According to LAK, the (001) surface of Sc2AlN3 in Immm (4.6 Å film) (remark: doubtful: it includes the strain energy of another functional's geometry) has a surface energy γ of 3.17 J m-2.

According to MACE-MPA-0 (machine-learned potential), the (11-20) surface of TiMoN2 in P-6m2 (7.0 Å film) has a surface energy γ of 1.23 J m-2.